Calculated properties

Q: What does r²SCAN give for Fe3PtP4 (space group Pm)?
A: The B0 is 200 GPa.

Task: estimate the r²SCAN+rVV10 result for YAgSnCl6 (space group P-31c).
Answer: calculated bandgap energy 3.15 eV

Task: estimate the r²SCAN result for ThRu2Si2 (space group I4/mmm, #139).
Answer: ⟨ε2^inter⟩ (800–2500 nm) 16

Q: What does r²SCAN+rVV10 give for Ce2H2I3Cl (space group P3m1, #156)?
A: The heat of formation is -1.58 eV atom⁻¹.

Q: What does r²SCAN give for Ti2NbRu (space group P4/mmm)?
A: The average Bader volume of Ti is 10.6 Å^3, the average Bader volume of Nb is 21.5 Å^3 and the average Bader volume of Ru is 21.1 Å^3.

Q: What does r²SCAN give for LaSc2Al (space group P4/mmm)?
A: The volume is 24.9 Å3/atom.

Q: What does r²SCAN+rVV10 give for LiZn2InTe4 (space group I-42m)?
A: The energy separation between the two highest valence bands is 0.00 eV.

Task: estimate the r²SCAN result for Y11Cu4Zn9 (space group Cmmm).
Answer: average Bader volume of Y 17.3 Å^3, average Bader volume of Cu 22.0 Å^3 and average Bader volume of Zn 26.4 Å^3

Q: What does r²SCAN give for YZr2Ga6 (space group P6/mmm, #191)?
A: The free-carrier plasma energy without interband screening is 3.66 eV, the smallest eigenvalue of the unscreened plasma frequency tensor is 2.89 eV, the lowest plasmon energy is 14.94 eV, the solar absorptance of an opaque sample is 47 %, the VLT (10 nm film) is 23 % and the bandwidth of hyperbolic dispersion is 0.00 eV.

Task: estimate the r²SCAN+rVV10 shifted to the HSE06 gap result for C6H6CdCl2N4 (space group P2_1/c, #14).
Answer: zero-frequency electronic refractive index 1.82, electronic dielectric constant 3.33, index of refraction n for 589 nm light 1.88, Δn(λ → ∞) 0.403, birefringence at a wavelength of 589 nm 0.489 and Abbe's number 18

Q: What does r²SCAN give for Sc9Sn3C2 (space group P-3m1, #164)?
A: The modulus of rigidity (G) is 54.0 GPa, the E is 135 GPa, the Poisson ratio is 0.25, the calculated density is 4.68 g/cm^3, the inverse volume compressibility is 89.3 GPa and the universal anisotropy index A^U is 0.38.

Task: estimate the r²SCAN+U result for Sr2Cr2O7 (space group C2/m, #12).
Answer: electron effective mass for density of states calculations 5.4 mₑ, effective density of states in the conduction band at 300 K 3.1e+20 cm⁻³, energy offset of the next same-spin conduction band 0.09 eV, effective hole mass 34 mₑ, density-of-states mass md* for holes 20 mₑ and effective density of states in the valence band at 300 K 2.2e+21 cm⁻³

Q: What does r²SCAN give for Tb2Co3Si5 (space group Ibam, #72)?
A: The Curie temperature (Tc) without the contribution of 4f moments is 116 K, the MFA critical temperature neglecting the 4f magnetic moments is 221 K, the θCW without 4f moments is 221 K and the bandwidth of the spin-wave dispersion is 324 meV.

Task: estimate the r²SCAN+rVV10 result for Ni3RhTe8 (space group C2/m, #12).
Answer: R(450 nm) 57 %, R(550 nm) 63 %, R(633 nm) 64 % and R(650 nm) 64 %

Task: estimate the r²SCAN+rVV10 result for NaPdPSe4 (space group I4/mcm, #140).
Answer: heat of formation -0.51 eV atom⁻¹

Q: What does r²SCAN+rVV10 give for Cs2K2OBr2 (space group I4/mmm, #139)?
A: The K quadrupolar coupling constant CQ (absolute value) is 11.9 MHz, the highest nuclear quadrupole resonance frequency of potassium is 6.01 MHz, the Vzz at the O nucleus is -0.95 ×10²¹ V/m², the electric field gradient asymmetry η at the oxygen nucleus is 0.00, the O quadrupolar coupling constant CQ (absolute value) is 0.586 MHz and the highest nuclear quadrupole resonance frequency of oxygen is 0.176 MHz.